Computed values

According to r2SCAN, BeO7Si2Sn2 (P-421m) (remark: without LO-TO splitting) has a top zone-centre optical mode of 1055 1/cm.
At the r2SCAN level, Ba2HfO6Zr (Fm-3m) (remark: without LO-TO splitting) shows a top zone-centre optical mode of 808 1/cm.